{"compound": "monoclinic Ga2O3", "system": "Li interstitial, charge +1, Cs symmetry, local vibrational mode: the only one, mainly a stretch of O-Li", "method": "r²SCAN", "KE(defect Li)/KE(mode)": 0.77, "mode kinetic energy fraction on O at 1.74 Å from the defect's Li": 0.14}
{"compound": "hexagonal La2O3", "system": "complex of an O monovacancy and a H interstitial, charge +1, at a 6-fold site of O, D3d symmetry, local vibrational mode: the 2nd highest of 2, 2-fold degenerate", "method": "r²SCAN", "remark": "the H fills the vacancy", "KE(defect H)/KE(mode)": 0.88}
{"compound": "zinc-blende GaAs", "space_group": "F-43m", "system": "As on Ga's site next to B on Ga's site, charge +1, Cs symmetry, local vibrational mode: the highest of 3", "method": "r²SCAN", "KE(defect B)/KE(mode)": 0.93, "angle of the mode eigenvector to a ⟨100⟩ axis at the defect's boron atom [°]": 3}
{"compound": "InP", "system": "complex of a N substitutional on P and a S substitutional on P, charge +1, Cs symmetry, local vibrational mode: the 2nd highest of 3", "method": "r²SCAN", "KE(defect N)/KE(mode)": 0.94, "angle of the mode eigenvector to a ⟨110⟩ axis at the defect's nitrogen atom [°]": 0}
{"compound": "cubic Y2O3", "space_group": "Ia-3", "system": "interstitial H next to interstitial H, charge 0, C1 symmetry, local vibrational mode: the 4th highest of 6", "method": "r²SCAN", "remark": "the structure may be metastable in r2SCAN", "kinetic energy distribution (KED) fraction of the mode for the defect H nearest Y": 0.93, "displacement angle θ from ⟨111⟩ (defect H nearest Y) [°]": 7}
{"compound": "GaN", "system": "complex of a Ca substitutional on Ga and a P substitutional on N, charge 0, C3v symmetry, local vibrational mode: the highest of 2, 2-fold degenerate, in a phonon gap", "method": "r²SCAN", "KE(defect P)/KE(mode)": 0.73, "fraction of the mode's kinetic energy on a Ga atom 2.21 Å from the defect's P atom (largest fraction among 3 such atoms)": 0.08, "fraction of the mode's kinetic energy on a Ga atom 2.21 Å from the defect's P atom (2nd largest fraction among 3 such atoms)": 0.08, "mode KE fraction on one Ga at 2.21 Å from defect P (3rd highest of 3 values)": 0.08}
{"compound": "CdTe", "system": "complex of an As substitutional on Te and a P substitutional on Te, charge +1, Cs symmetry, local vibrational mode: the 3rd highest of 4", "method": "r²SCAN", "KE(defect P)/KE(mode)": 0.79, "kinetic energy distribution (KED) fraction for one cadmium atom 2.56 Å from the defect's phosphorus": 0.10, "mode kinetic energy fraction on As at 2.31 Å from the defect's P": 0.07, "angle of the mode eigenvector to a ⟨100⟩ axis at the defect's phosphorus atom [°]": 12}
{"compound": "ZnO", "system": "complex of an Al substitutional on Zn and a Na substitutional on Zn, charge 0, C1 symmetry, local vibrational mode: the 3rd highest of 7", "method": "r²SCAN", "KE(defect Al)/KE(mode)": 0.36, "proportion of the vibrational mode's kinetic energy carried by an O neighbour 1.79 Å away from the Al of the defect (greater share of 2 such neighbours)": 0.26, "mode kinetic energy fraction on O at 1.80 Å from the defect's Al": 0.25, "mode kinetic energy fraction on O at 1.79 Å from the defect Al atom (lower value of 2 such neighbors)": 0.04, "tilt of the defect Al atom's oscillation direction away from the c-axis [°]": 28}
{"compound": "4H-SiC", "system": "complex of a N substitutional on C and a P substitutional on Si, 4H polytype, charge 0, Cs symmetry, local vibrational mode: the 2nd highest of 3, mostly of atoms other than the defect's P and N, in a phonon gap", "method": "r²SCAN", "fraction of the mode's kinetic energy on a C atom 1.80 Å from the defect's P atom (largest fraction among 3 such atoms)": 0.36, "fraction of the mode's kinetic energy on a C atom 1.80 Å from the defect's P atom (2nd largest fraction among 3 such atoms)": 0.15, "mode KE fraction on one C at 1.80 Å from defect P (3rd highest of 3 values)": 0.13, "fraction of the mode's kinetic energy on a Si atom 2.52 Å from the defect's P atom (larger fraction of 2 such atoms)": 0.08, "KE(defect P)/KE(mode)": 0.04, "kinetic energy fraction of the mode localized on the smaller contributor of the 2 Si neighbors at 2.52 Å from the defect P": 0.04}
{"compound": "quartz-type GeO2", "system": "complex of a P substitutional on Ge and an Y substitutional on Ge, charge 0, C1 symmetry, local vibrational mode: the 9th highest of 9, in a phonon gap", "method": "r²SCAN", "KE(defect P)/KE(mode)": 0.19, "mode kinetic energy fraction on O at 1.54 Å from the defect's P": 0.15, "proportion of the vibrational mode's kinetic energy carried by an O neighbour 1.56 Å away from the P of the defect (greater share of 2 such neighbours)": 0.12, "mode kinetic energy fraction on O at 1.56 Å from the defect P atom (lower value of 2 such neighbors)": 0.11, "mode kinetic energy fraction on O at 1.49 Å from the defect's P": 0.11, "modal KE fraction (nearby Ge, higher value of 2)": 0.08}
{"compound": "wurtzite BeO", "space_group": "P63mc", "system": "vacancy of O next to interstitial H, charge +1, C3v symmetry, local vibrational mode: the 2nd highest of 2", "method": "r²SCAN", "remark": "the H fills the vacancy; may lie within the host's longitudinal optical band", "KE(defect H)/KE(mode)": 0.65, "fraction of the mode's kinetic energy on a Be atom 1.78 Å from the defect's H atom (largest fraction among 3 such atoms)": 0.04, "fraction of the mode's kinetic energy on a Be atom 1.78 Å from the defect's H atom (2nd largest fraction among 3 such atoms)": 0.04, "mode KE fraction on one Be at 1.78 Å from defect H (3rd highest of 3 values)": 0.04, "tilt of the defect H atom's oscillation direction away from the c-axis [°]": 1}
{"compound": "HfZrO4", "space_group": "Pc, monoclinic", "system": "complex of an Al substitutional on Hf and a C substitutional on O, polar orthorhombic phase, Hf and Zr in alternate (001) planes, charge +3, at a 3-fold site of O, C1 symmetry, local vibrational mode: the highest of 3", "method": "r²SCAN", "KE(defect C)/KE(mode)": 0.61, "mode kinetic energy fraction on O at 1.29 Å from the defect's C": 0.29, "mode kinetic energy fraction on O at 1.30 Å from the defect's C": 0.08}
{"compound": "zinc-blende AlAs", "space_group": "F-43m", "system": "O on As's site next to a vacancy of Al, charge -2, C3v symmetry, local vibrational mode: the 3rd highest of 4, in a phonon gap", "method": "r²SCAN", "mode kinetic energy fraction on the 3rd-largest contributor of 3 nearby As atoms": 0.06, "angle of the mode eigenvector to a ⟨111⟩ axis at the defect's oxygen atom [°]": 1}
{"compound": "zinc-blende SiGe", "system": "complex of a B substitutional on Si and an O interstitial, an ordered alloy, charge -1, C1 but nearly Cs symmetry, local vibrational mode: the 6th highest of 6, mostly of atoms other than the defect's O and B", "method": "r²SCAN", "remark": "the structure may be metastable in r2SCAN", "kinetic energy distribution (KED) fraction for one silicon atom 1.60 Å from the defect's oxygen": 0.60, "fraction of the mode's kinetic energy on a nearby Ge atom": 0.10}
{"compound": "AlN", "system": "complex of a B substitutional on Al and a Zr substitutional on Al, charge +1, C1 symmetry, local vibrational mode: the highest of 3 found about its light atoms, in a phonon gap", "method": "r²SCAN", "remark": "the structure may be metastable in r2SCAN; the defect has a further local mode, which wasn't calculated", "KE(defect B)/KE(mode)": 0.17, "mode kinetic energy fraction on N at 1.64 Å from the defect's B": 0.16, "mode kinetic energy fraction on N at 1.67 Å from the defect's B": 0.10, "mode kinetic energy fraction on N at 1.71 Å from the defect's B": 0.09}
{"compound": "monoclinic ZrO2", "space_group": "P21/c", "system": "Nb on Zr's site next to interstitial H, charge +1, C1 symmetry, local vibrational mode: the 2nd highest of 2, a bend or wag of H across its bond to O", "method": "r²SCAN", "KE(defect H)/KE(mode)": 0.91, "mode kinetic energy fraction on O at 0.98 Å from the defect's H": 0.05}
{"compound": "ferroelectric orthorhombic HfO2", "system": "complex of a Ta substitutional on Hf and a H interstitial, charge 0, C1 symmetry, local vibrational mode: the 2nd highest of 3", "method": "r²SCAN", "KE(defect H)/KE(mode)": 0.94, "mode kinetic energy fraction on O at 2.09 Å from the defect's H": 0.03}
{"compound": "Ge", "system": "complex of a substitutional Al dopant and a substitutional N dopant, at the measured lattice, charge -2, Cs symmetry, local vibrational mode: the 3rd highest of 5", "method": "r²SCAN", "remark": "the cell may be too small", "KE(defect Al)/KE(mode)": 0.60, "fraction of the mode's kinetic energy on a Ge atom 1.92 Å from the defect's N atom (larger fraction of 2 such atoms)": 0.10, "kinetic energy fraction of the mode localized on the smaller contributor of the 2 Ge neighbors at 1.92 Å from the defect N": 0.10, "KE(defect N)/KE(mode)": 0.09, "fraction of the mode's kinetic energy on a Ge atom 2.55 Å from the defect's Al atom (larger fraction of 2 such atoms)": 0.04, "kinetic energy fraction of the mode localized on the smaller contributor of the 2 Ge neighbors at 2.55 Å from the defect Al": 0.04}